Calculated properties

Compound  Space group  Case  Method  Remark  Result
Zn2SnO4  P4122  Ge on Zn's site, on the 4a site with 6 O neighbours at a mean 2.13 Å  DD-RSH-CAM + a hydrogenic model with r2SCAN's band mass  a lower state may be missing; the host's gap may be too wide  (2+/1+) CTL above the VBM 4.67 eV; (2+/1+) CTL below the CBM 0.11 eV; (1+/0) CTL above the VBM 4.75 eV; (1+/0) CTL below the CBM 0.03 eV
reaction Ni(tmeda)Cl2(g) + Si2H6(g) → NiSi(s) + tmeda(g) + SiCl2(g) + 3 H2(g)  -  tmeda: tetramethylethylenediamine  CCSD(T) with measured sublimation enthalpies and rev-vdW-DF2's formation energy of the solid  -  ΔH_298K for the reaction 0.00 eV
CH3NCH adsorbed on Cu(111)  -  -  rev-vdW-DF2  -  net QTAIM charge on the adsorbate -0.35 e; work function change upon adsorption at one adsorbate per 0.9 nm² -0.85 eV; highest harmonic vibrational frequency of the adsorbate 3000 cm-1
anatase TiO2  I41/amd  Cr on Ti's site, in its lowest form at each charge  DD-r2SCAN  the supercell may bias an open shell's anisotropy; not checked against measurements  lowest principal value of the force dipole tensor at defect charge q = 0 (positive when it dilates the crystal) -5.2 eV; P_2 (q = 0), elastic dipole tensor eigenvalue with P_1 ≤ P_2 ≤ P_3 (positive for expansion) -3.2 eV; maximum eigenvalue of the elastic dipole tensor P_ij for q = 0 (positive = expansive) 0.7 eV
3C-SiC  F-43m  Ti_C defect, charge state +2, off-site Ti (interstitial–vacancy-like), free-carrier scattering neglected, defect concentration 1×10²⁰ cm⁻³  PBEsol (partly with r2SCAN force constants) + T-matrix and Boltzmann transport  the same calculation in r2SCAN missed its lab check on dopants that give free carriers; may not be converged in the phonon mesh; from a small supercell, whose images affect the defect strongly  lattice thermal conductivity at 300 K with defect scattering from the mass difference only 285 W/m·K
ordered PbZr0.5Ti0.5O3  R3m  Zn_Zr defect  DFT (r2SCAN)  -  unpaired electron number in the q = -1 state 1; unpaired electron number in the q = -2 state 0.0
alpha-Al2O3  R-3c  As on Al's site, charge +1, spin 1/2, about C3 symmetry, nucleus: O with 3 Al at 1.89 to 2.02 Å and 1 As at 2.00 Å, 2.0 Å from the atom with the most spin, mean of 3 alike  hybrid DFT (HSE06)  this charge is never the stable one  ¹⁷O isotropic hyperfine coupling constant -44.5 MHz; electron–nuclear dipolar coupling constant T for ¹⁷O (A∥ = A_iso + 2T) -14.2 MHz; integrated spin magnetization in the atom's Voronoi volume 0.080 electrons; net s-electron spin within the atom's projector augmented-wave sphere 0.005 electrons; local p-channel spin population (PAW-sphere projection) 0.066 electrons
cleavage of hydrogen from surface-bound CH3C, with CH2C and H both staying adsorbed, on tetragonal MoSi2(112) terminated by silicon  -  -  rev-vdW-DF2  this method missed its lab check  forward activation barrier from the adsorbed reactant 1.30 eV
β-Si3N4  P63/m  O_i-Mg_Si associate, charge -2, atom: Mg with 4 N at 1.94 to 2.02 Å and 1 O at 2.04 Å, part of the defect  r2SCAN ΔSCF  such values missed their lab check, which had only other elements; the frozen core may make Mg's shifts 10 to 20% too large  Mg 2p BE shift referenced to the magnesium-on-silicon defect with charge -2 0.25 eV; initial-state term of ΔE_B(Mg 2p) (reference: Mg on the Si site, defect charge -2) 0.22 eV; Mg 2p XPS shift due to final-state effects (referenced to magnesium substituting for silicon in the -2 charge state) 0.03 eV
t-HfO2  -  Au_Hf defect  hybrid DFT (HSE06)  this charge state isn't settled  closest gold–oxygen distance, charge state +3 1.92 angstrom; distance of the Au atom from the lattice site, charge +3 0.28 angstrom; closest gold–oxygen distance, charge state +1 1.96 angstrom; distance of the Au atom from the lattice site, charge +1 0.47 angstrom; closest gold–oxygen distance, charge state -1 1.96 angstrom; distance of the Au atom from the lattice site, charge -1 0.42 angstrom
aqueous cleavage of the Si-Si bond of SiH3-SiH3 (a cluster model of silicon) by two HF  -  3 extra explicit H2O, [preassociated etchant] = 1 M, direct route, no adduct  B3LYP-D4/C-PCM  this method missed its lab check  Gibbs free energy rise ΔG (25 °C, between the two barrier-defining points of ωB97M-V) 136.3 kJ mol⁻¹
Ta2O5 with an amorphous structure  -  reaction Ta-O + H2 → Ta-H + H-O of one molecule with one Ta-O bond, site selected as typical, Ta–O distance 2.02 Å, first shell of 6 O for the attacked Ta and 2 Ta for the leaving O, Ta–O–Ta = 167°  r2SCAN+rVV10  a learned potential made the glass; reducing the cations instead may be far more favourable; the attacked bond doesn't fully break; a higher saddle may lie on the way  ZPE of the transition state minus that of the free gas and the empty glass 0.21 eV
zinc-blende Ge0.5Si0.5  -  Fe_Ge defect  hybrid DFT (HSE06)  -  closest iron–silicon distance, charge state 0 2.38 angstrom; distance of the Fe atom from the lattice site, charge 0 0.05 angstrom; closest iron–silicon distance, charge state -1 2.36 angstrom; distance of the Fe atom from the lattice site, charge -1 0.03 angstrom; closest iron–silicon distance, charge state -2 2.33 angstrom; distance of the Fe atom from the lattice site, charge -2 0.07 angstrom
the gas-phase dissociative ionization e⁻ + RuOCl4 → RuOCl3⁺ + Cl + 2 e⁻  -  -  ωB97M-V//ωB97X-D3(BJ)  not checked against measurements  thermochemical threshold E_th(0 K) 11.40 eV
structurally distorted (100)-oriented cubic TaN with a bare surface  -  reacted octafluorocyclobutane (split into C4F6 (on Ta) and 2 × F (on Ta)), adsorbed at a surface density of 0.65 × 10¹⁴ per cm²  r2SCAN on r2SCAN+rVV10 geometries  the thin slab distorts; the surface is metastable, as it has a lower form; other products may be lower  work function (WF) of the surface with the adsorbed species 3.36 eV
B substituting for Hf at the 180° domain wall on (010) in ferroelectric orthorhombic (Pca2_1) Hf0.5Zr0.5O2  -  opposite sign of tetragonal distortion in the two domains, no polar-layer offset, local Pbca structure, cations layered along [001], defect of charge -1 at fractional coordinates (0, 0, 0) of the paraelectric parent, wall area 53 Å² per defect, oxygen crosses the cation plane as the wall moves  r2SCAN+rVV10  not checked against measurements  domain-wall propagation barrier in the absence of the defect, at equal wall area 0.743 eV